First-principles data

1. bare Ru(0001), band of the antisymmetric deformation of CH3 bonded to N (the lower in wavenumber of 2 such; 2 modes per cell) at the reacting site before the step NMe2* → NMe* + CH3* (earlier: NMe2 is adsorbed alone), 1.0 nm² cell: GGA-PBEsol (remark: such values missed their lab check in r2SCAN+rVV10) harmonic freq. (intensity-weighted avg.) 1281 1/cm
2. cubic tantalum metal [Im-3m], solute Be atoms: PBEsol on r²SCAN geometries (remark: the same calculation in r2SCAN missed its lab check) activation energy for interstitial diffusion at equilibrium, referenced to the most stable site 1.90 eV